Pb₂SbBr (P3m1, no. 156), +1.5% biaxial strain in the (0001) plane; PET-OMat-S (machine-learned potential); energy relative to the unstrained cell 2.062 meV/atom; mean in-plane stress, positive in tension 0.490 GPa
Be2PI (P3m1); PET-OMat-S+D3(BJ) (machine-learned potential); bulk modulus 42 GPa